DFT results

Task: estimate the r2SCAN+rVV10 result for the band of the antisymmetric deformation of SnH3 bonded to Si (2 modes per cell) at the reacting site after the step SnH4(g) → SnH3* + H* (at an adatom and the nearest rest atom (bare Si and bare Si)) on clean Si(111)-2×2 with adatoms (1.5 nm² cell) (remark: the product may have lower forms).
Answer: ω<sub>harm</sub> (intensity-weighted mean) 711 cm⁻¹ and ω<sub>harm</sub> (D in place of H) 505 cm⁻¹

Q: What does rev-vdW-DF2 give for the band of the O-H stretch of hydrogen-bonded OH bonded to Si (the higher in wavenumber of 2 such; one mode per cell) at the reacting site before the step O-H* + Hf(NEtMe)4 → O-Hf(NEtMe)3* + HNEtMe on amorphous SiO<sub>2</sub> with 4.1 OH/nm² (in-plane cell area of 1.5 nm²) (remark: such values missed their lab check in r2SCAN+rVV10; one small patch, and a learned potential made the glass)?
A: The harmonic frequency ω is 3445 cm⁻¹.

Task: estimate the HSE06-D3(BJ) result for the band of the N-H stretch of weakly hydrogen-bonded NH bonded to two Si (one mode per cell) at the reacting site before the step N-H* + SiMe3Cl → N-SiMe2Cl* + CH4 on β-phase Si<sub>3</sub>N<sub>4</sub> (0001) surface with areal densities of 6.0 NH<sub>2</sub>/nm² and 6.0 NH/nm² (in-plane cell area of 1.5 nm²) (remark: such values missed their lab check in r2SCAN+rVV10).
Answer: harmonic frequency ω 3441 cm⁻¹